Task: estimate the r2SCAN result for Nb6Al2MgC3 [#8].
Answer: average bond length from Mg to its 12 closest atoms 3.030 Å and average bond length from Al to its 12 closest atoms 3.022 Å

Q: What does DD-r2SCANH give for Ag2CaBaTeSF2 [#44]?
A: The calculated band gap is 2.57 eV.

Task: estimate the rev-vdW-DF2 result for the LaK3Br6(11-20) surface [#148] (film 4.1 angstroms in thickness) (remark: doubtful: it includes the strain energy of another functional's geometry).
Answer: surface energy per unit area 0.29 J/m^2

Q: What does MS-B86bl give for a slab cut parallel to the (110) plane of Pd3Te (about 14 Å thick, with zirconium in place of the outermost palladium) (remark: doubtful: the cells may differ in a second way, such as a distortion that only some of them made, so their differences needn't come from the stated change)?
A: The DOS within ~0.2 eV of EF is 0.498 states/eV per atom.

Q: What does r2SCAN+D3(BJ)+SOC give for the WBaN3(010) surface [#12] (film 3.9 angstroms in thickness) (remark: doubtful: it includes the strain energy of another functional's geometry)?
A: The surface energy per unit area is 0.89 J/m^2.

Q: What does r2SCAN give for a slab cut parallel to the (001) plane of Ni2Co (t_film ≈ 12 Å, surface ∥ parent {111}_cubic, outermost Ni → Pt)?
A: The calculated band gap is 0.00 eV.

Q: What does r2SCAN give for the GaPtCa(11-20) surface [#187] (film 10.7 angstroms in thickness)?
A: The electron work function is 3.62 eV.

Task: estimate the r2SCAN result for the ordered Sr0.375Ca0.625(11-20) surface [#166] (film 10.0 angstroms in thickness).
Answer: surface energy per unit area 0.50 J/m^2

Task: estimate the mBEEF result for the point defect Cd_Cu in wurtzite-stannite Cu2MgSiS4 (on 1 of 8 sublattice sites) (remark: doubtful: it includes the strain energy of another functional's geometry).
Answer: substitution energy 1.76 eV

Q: What does LDA give for the neutral point defect In_Ga in ordered In0.5Ga0.5S [#186] (32-atom supercell, referenced to the pure elements) (remark: doubtful: it includes the strain energy of another functional's geometry)?
A: The formation energy is 0.10 eV.

Q: What does HSE06 give for the (10-10) surface of Ti2NSb [P63/mmc] (13.9 Å film)?
A: The DOS within ~0.2 eV of EF is 0.487 states/eV per atom.

Q: What does r2SCAN+rVV10 give for the point defect Cl_O in AuLaOS [#67] (on 1 of 8 sublattice sites)?
A: The calculated largest energy gap near the Fermi level is 1.202 eV and the calculated HOMO-LUMO gap is 0.000 eV.